extra Co atom in ordinary-density amorphous SiO2 built by bond switching, charge +1, mean over cells by r²SCAN (remark: the glass is a bond-switching model) -> Bader charge of cobalt (Co) at the saddle point of the diffusion hop 0.80 e, total magnetic moment at the transition state of migration 2 Bohr magnetons, dNN(Co) at the migration transition state 1.97 angstrom, deformation energy of the glass at the diffusion transition state 0.70 eV
one additional Co atom in an H-free amorphous SiOC network with 9% C, charge 0, mean over cells by r²SCAN (remark: the glass is a bond-switching model; an electronic state is unsure) -> Bader charge of cobalt (Co) at the saddle point of the diffusion hop 0.10 e, total magnetic moment at the transition state of migration 1.7 Bohr magnetons, dNN(Co) at the migration transition state 2.03 angstrom, deformation energy of the glass at the diffusion transition state 2.33 eV